DFT results

- Cs3AgO (P63/mmc): r²SCAN volume 40.6 Å³ per atom
- WFeBi$_2$ (No. 6): r2SCAN+rVV10 volume 23.9 Å³ per atom
- FeCoAu$_2$ (No. 123): r²SCAN largest atomic moment 3.29 μB, magnetisation 1.02 T, size of the spin polarisation at Fermi level 35 %, lead of parallel spins over the best other order 58 meV per magnetic atom
- TiW$_3$ (No. 71): r²SCAN shear modulus 94 GPa, Young's modulus 251 GPa
- CuGeC (P3): r²SCAN volume 15.3 Å³ per atom
- BaV$_8$O$_{20}$ (No. 3): r2SCAN+U volume 15.7 Å³ per atom
- Na$_4$WO$_5$ (No. 2): HSE06 calculated band gap 4.99 eV
- RaRhCuH$_6$ (No. 176): r²SCAN density 6.41 g/cm³
- NiGe3 (P-3m1): r²SCAN volume 17.6 Å³ per atom
- InMoO$_3$ (No. 161), start: HSE06: spin-polarised G0W0@HSE06 (with r2SCAN+U's spin-orbit coupling added) band gap by G0W0 from HSE06 with spin-orbit coupling 1.84 eV, splitting of the conduction edge between the spins by G0W0 from HSE06 with spin-orbit coupling 0.00 eV, margin from the conduction edge up to the lowest empty d level by G0W0 from HSE06 with spin-orbit coupling 1.74 eV
- Ba$_2$Sr$_5$Ta$_4$V$_2$O$_{21}$ (No. 155): constrained RPA (on r2SCAN's bands without spin) Hund's coupling J in the frontier d bands by constrained RPA 0.41 eV, ratio of the cost of moving an electron between two ions to its orbitals' spread by hopping 1.30, ratio U/W of the frontier d bands by constrained RPA 2.52, repulsion U in the frontier d bands by constrained RPA 3.4 eV
- ErHfZnSi2 (Pmmn): r²SCAN (remark: 4f moments left out) net moment 0.00 μB per atom
- LaMoGa (No. 59): r²SCAN volume 23.9 Å³ per atom
- RaO (Fm-3m): r²SCAN calculated band gap 2.24 eV
- Cd$_2$AlAsS$_2$ (No. 160): r2SCAN+rVV10 energy of formation -0.74 eV per atom
- Zn$_3$CoO$_4$ (No. 156): HSE06 net moment 0.00 μB per atom
- NiAlAsSe (No. 29): r2SCAN+rVV10 calculated band gap 0.00 eV
- LiGa$_2$SbSe$_2$ (No. 119): r2SCAN+rVV10 shear modulus 23 GPa, Young's modulus 59 GPa
- Sr2LaY3Bi2Se12 (Pc): r²SCAN volume 28.8 Å³ per atom
- Y$_5$B$_2$ (No. 187): r²SCAN density 4.67 g/cm³, energy above competing phases 63 meV/atom, cohesive energy 4.92 eV/atom, states at Fermi level 0.60 per eV per atom
- LiGeTe$_2$ (No. 2): DD-r2SCANH with spin-orbit coupling excess of the least direct gap over the band gap by DD-r2SCANH 0.28 eV
- CoFe2Sc2O7 (P63mc): r2SCAN+U volume 11.4 Å³ per atom
- CuAlNF (No. 122): r²SCAN density 3.88 g/cm³, energy above competing phases 719 meV/atom, cohesive energy 4.40 eV/atom
- beta-CoSn$_3$: r²SCAN shear modulus 47 GPa, Young's modulus 110 GPa [expt.: CoSn3 (phase not stated): Young's modulus = 98 GPa]
- Ba$_4$Zn$_3$Fe$_2$Si$_3$O$_{16}$ (No. 1): HSE06 calculated least direct gap 4.27 eV
- HfZr$_2$Se$_4$ (No. 58): r2SCAN+rVV10 volume 22.1 Å³ per atom
- CrAl$_2$ (No. 63): r²SCAN largest atomic moment 2.95 μB, magnetisation 0.00 T, size of the spin polarisation at Fermi level 0.00 %, lead of parallel spins over the best other order -93.5 meV per magnetic atom
- Mg$_6$Ga$_2$O$_9$ (No. 166), NM calculation: r²SCAN volume 10.1 Å³ per atom
- MgTi4Mn2 (R-3m): r²SCAN volume 17.2 Å³ per atom
- CuInGe2P4 (I-4), compare: mixture: BEEF-vdW against the same mixture relaxed again energy in BEEF-vdW above the mixture of its competing phases 2 meV per atom
- YInTeSe (R3m): rev-vdW-DF2 energy of formation -1.17 eV per atom
- Al$_2$Te$_2$S (No. 9): r2SCAN+rVV10 density 3.92 g/cm³, energy above competing phases 40 meV/atom, cohesive energy 3.85 eV/atom